Calculated properties

| crystal | symmetry | functional | net spin moment [μB/atom] |
|---|---|---|---|
| FeRbBr4 | I4_1/a, #88 | r2SCAN+rVV10 | 0.00 |
| Ge2As2Te | Cmc2_1, #36 | r2SCAN+rVV10 | 0.00 |
| LuFe4Hf3O12 | Pc | r2SCAN+U | 0.00 |
| LiBO2 | Cmc21 | r2SCAN+rVV10 | 0.00 |